DFT results

With DFT (r2SCAN), we obtain for Cl substituting for S (site 1 of 2) in Cu2CdSiS3Se [Cm] (1 in 12) (remark: doubtful) a substitution energy of 1.6 eV.

Calculations on a Zn-on-Al substitution (site 2 of 5) in Al$_5$Ni$_3$PtRu [P4mm, No. 99] (1 in every 20 substituted) with SevenNet-l3i5 (machine-learned potential) yield a substitution energy of 0.7 eV.

Calculations on a Li-on-Hf substitution in AlB2-type HfB$_2$ [P6/mmm, No. 191] (1 in every 8 substituted) with hybrid DFT (HSE06) yield a substitution energy of 3.4 eV.

With PET-OMat-S (machine-learned potential), we obtain for a Cu-on-Ni substitution in NiPt$_5$P [P4/mmm, No. 123] (1 in every 4 substituted) a substitution energy of -0.4 eV.

Calculations on a Cu-on-Ga substitution in Ga$_4$Zn$_3$Mg$_2$ [Fmmm, No. 69] (1 in every 16 substituted) with hybrid DFT (HSE06) yield a substitution energy of -0.2 eV.

With DFT-PBEsol, we obtain for an Al-on-Si substitution in Pd$_2$CaGeSi [I4mm, No. 107] (1 in every 5 substituted) a substitution energy of 0.2 eV.

Calculations on Sr substituting for La in LaZnAl2Si [I4mm] (1 in 9) with DFT-PBEsol yield a substitution energy of 0.8 eV.

Calculations on a Si-on-P substitution (next to 4 In) in GaInP$_2$ [P-4m2, No. 115] (1 in every 12 substituted) with OFR2 (remark: doubtful: it includes the strain energy of another functional's geometry) yield a substitution energy of 1.7 eV.

With optB88-vdW, we obtain for a Zn-on-Ga substitution in Ga$_2$ZrMg [P4/mmm, No. 123] (1 in every 16 substituted) (remark: doubtful: it includes the strain energy of another functional's geometry) a substitution energy of 0.1 eV.

With hybrid DFT (HSE06), we obtain for a Se-on-O substitution (next to 2 Ge and 1 Sn) in SnGeO$_4$ [Cmmm, No. 65] (1 in every 16 substituted) (remark: doubtful: it includes the strain energy of another functional's geometry) a substitution energy of 5.2 eV.

Calculations on a Fe-on-Mo substitution (site 1 of 2) in Ir$_2$Mo$_5$Nb [P-4m2, No. 115] (1 in every 20 substituted) with DFT (r2SCAN) yield a substitution energy of 0.3 eV.

With DFT (r2SCAN), we obtain for In substituting for Nb in NbPd2 [Immm] (1 in 9) a substitution energy of 0.5 eV.

Calculations on an Al-on-Zn substitution in ZnYMgCa [F-43m, No. 216] (1 in every 8 substituted) with SevenNet-0 (machine-learned potential) yield a substitution energy of -0.2 eV.

With PET-OMAD-S+D3(BJ) (machine-learned potential), we obtain for In substituting for Sn in ZnSnAsSb [Cc] (1 in 8) a substitution energy of 0.1 eV.

Calculations on an Ag-on-Zn substitution in ilmenite-type TiZnO$_3$ [R-3, No. 148] (1 in every 8 substituted) with DFT (r2SCAN) yield a substitution energy of 4.0 eV.

Calculations on a Gd-on-La substitution in TiLaGe$_3$ [P6$_3$/mmc, No. 194] (1 in every 6 substituted) with hybrid DFT (HSE06) yield a substitution energy of 0.6 eV.